rhombohedral Re3SnS4Te4 in R3m, neutral vacancy on the S sublattice (V_{S}) (next to 2 Re), 24-atom cell by AM05 → electronic density of states near the Fermi level (within about 0.4 eV) 0.433 states/eV per atom
monoclinic Hf2VS2Se4 in Cm, freestanding sheet, 2 layers by vdW-DF2 → work function 5.9 eV
tetragonal Ca2Au3Zn4Al in P-4m2, neutral vacancy on the Zn sublattice (V_{Zn}) (site 3 of 3), 30-atom cell, from the pure elements by DFT (PBEsol) → defect formation energy 0.8 eV
CdHgS2 in Pna21, (100) surface, 10.8 Å film by DFT (LDA) → VBM depth below vacuum 6.0 eV
monoclinic Pd8As2P in C2/m, (100) face, 13.5 Å film by DFT (r2SCAN) → surface energy σ 1.1 J/m^2
MoRuNi, (010) thin film, about 8 Å thick (on the ordered crystal's own axes), with Ir for the outermost Ni by HISS → work function 5.2 eV
rhombohedral BeHgZn2S4 in R3m, (11-20) face, 7.5 Å film by hybrid DFT (HSE06) → computed energy gap 2.9 eV
orthorhombic MoPd7 in Fmmm, Zn-on-Pd substitution (Zn_{Pd}) (next to 2 Mo and 10 Pd), 1 in 28 by vdW-DF2 → electronic density of states near the Fermi level (within about 0.4 eV) 0.964 states/eV per atom
Sr5Pb3F in Fmmm, neutral F interstitial, 36-atom cell by DFT (PBEsol) → electronic density of states near the Fermi level (within about 0.4 eV) 0.602 states/eV per atom
RbMgAuTe2 in C2/m, neutral Rb vacancy, 30-atom cell, from the pure elements by DFT (LDA) (remark: doubtful: it includes the strain energy of another functional's geometry) → defect formation energy 3.1 eV
monoclinic Cs2SrZn2Se4 in C2/m, (010) face, 8.5 Å film by WC → VBM depth below vacuum 3.8 eV
monoclinic TaNbO5 in P2/m, neutral native Nb interstitial (Nb_{i}), 28-atom cell by DFT (r2SCAN) (remark: doubtful: the moment doesn't fit the electron count, so bands are partly filled on this k-mesh) → net spin magnetisation per cell 1.573 Bohr magnetons, maximum local spin moment 0.595 Bohr magnetons
orthorhombic InAl4P2As3 in Imm2 by MACE-MPA-0+D3(BJ) (machine-learned potential) → elastic Debye temperature θD 361.8 K
tetragonal AgAlSe2 in P42/m by LAK (remark: doubtful: it includes the strain energy of another functional's geometry) → ΔHf -0.7 eV/atom
cubic ZrAu2Ga in Fm-3m, (110) face, 7.0 Å film by hybrid DFT (HSE06) (remark: doubtful) → electronic density of states near the Fermi level (within about 0.2 eV) 0.469 states/eV per atom
PtPd3Ni4 in I4/mmm, (100) surface, 9.4 Å film by DFT (r2SCAN) → total magnetic moment per atom 0.6 Bohr magnetons per atom
Ga2S3 in Cmc21, sheet, 1 layer by HSE06+D3 → VBM depth below vacuum 7.3 eV
monoclinic TaNb3Ti2C6 in C2/m by DFT (r2SCAN) → a-axis lattice constant 10.40 angstrom, b 3.136 angstrom, unit cell dimension c 8.872 angstrom, density ρ 7.970 g/cm^3, mean nearest-neighbour distance 2.191 angstrom, β angle of the conventional unit cell 115.3 deg
SrPtPoO6 in P312, (11-20) surface, 10.8 Å film by r2SCAN+D3(BJ) → surface energy σ 1.5 J/m^2
monoclinic PtSeTe in P21/m, (010) face, 9.8 Å film by DFT (r2SCAN) → electronic density of states near the Fermi level (within about 0.2 eV) 0.357 states/eV per atom
SrMg2PtGa, (100) thin film, about 9 Å thick, with Si for the outermost Ga by HISS → computed energy gap 0.0 eV
orthorhombic V2Cr2GaSe8 in Imm2, (110) face, 10.1 Å film by HSEsol → total magnetic moment per atom 0.7 Bohr magnetons per atom
orthorhombic CaMgTi4O8 in Amm2 by PBEsol+DMFT → long-time d-shell moment in the paramagnet (maximum over sites) 0.280 Bohr magnetons, largest instantaneous d-shell magnetic moment 1.364 Bohr magnetons, quasi-particle mass in units of the bare band mass 1.469
Ba4Sn3GeO12 in P1 by DFT (LDA) (remark: doubtful: it includes the strain energy of another functional's geometry) → excess enthalpy over a mechanical mixture of P212121 BaGeO3 and P212121 BaSnO3 7.331 meV atom⁻¹